DFT results

Calculations on a Ga atom (neighbours O at 1.82, 1.84 and 1.88 Å; nearest metal Ga at 2.85 Å; 1.9 Å from the defect) with the most spin in its sphere at an O vacancy (charge +1; the missing O was bonded to 3 Ga; nearest metals Ga at 1.7 Å, Ga at 1.9 Å, Ga at 2.2 Å, Ga at 3.4 Å and Ga at 3.5 Å) in amorphous multicomponent oxide with In, Ga and Zn cations in a mole ratio of 1:3:2 with LAK on r2SCAN geometries (remark: a learned potential made the glass; this form is never the stable one in HSE06) yield a local s spin magnetization inside the PAW sphere of 0.077 electrons, a p spin population ρp inside the atom's PAW sphere of 0.097 electrons and a d component of the site-projected spin magnetisation (PAW sphere) of 0.007 electrons.
With HSE06-D3//r2SCAN+rVV10, we obtain for CH4 adsorbed on chlorinated rutile TiO2(110), with 2.6 terminal Cl and 2.6 bridging Cl per nm² (coverage 0.87 per nm², intact) (remark: not checked against measurements; depends on the slab's thickness) an Ead (negative values indicate attraction to the surface) of -0.34 eV.